Computed values

- alpha-Al2O3 [R-3c], Cl on O's site next to Hf on Al's site, charge +1, spin 1/2, about C1 symmetry, nucleus: Al with 5 O at 1.77 to 2.04 Å and 1 Cl at 2.13 Å, 4.06 Å from the atom with the most spin: DD-PBE0 on HSE06 geometries ²⁷Al quadrupolar coupling constant -6.05 MHz, Voronoi spin population of the atom 0.013 electrons
- wurtzite AlN [P63mc], Ir on Al's site, charge -2, spin 1, about C3v symmetry, nucleus: Al with 4 N at 1.87 to 1.90 Å, 5.16 Å from the atom with the most spin, mean of 6 alike: r2SCAN on HSE06 geometries ²⁷Al quadrupolar coupling constant 2.21 MHz, Voronoi spin population of the atom 0.002 electrons